Calculated properties

1. MgSiO3 post-perovskite [Cmcm], -1% uniaxial strain along [010]: PET-OMat-S (machine-learned potential) strain energy 0.957 meV atom⁻¹, uniaxial tensile stress (negative in compression) -3.689 GPa
2. Cs2KCo3Se6 [C2/m], +1.2% biaxial strain in the (100) plane: r²SCAN strain energy 1.813 meV atom⁻¹, mean in-plane stress σ_∥ (positive = tensile) 1.029 GPa
3. BaAlGaB2O7 [R3], -1.2% uniaxial strain along [11-20]: r²SCAN strain energy 0.732 meV atom⁻¹, uniaxial tensile stress (negative in compression) -1.328 GPa
4. ZrFeRhGa [F-43m], +1.5% biaxial strain in the (001) plane: MACE-MPA-0 (machine-learned potential) strain energy 4.046 meV atom⁻¹, mean in-plane stress σ_∥ (positive = tensile) 2.873 GPa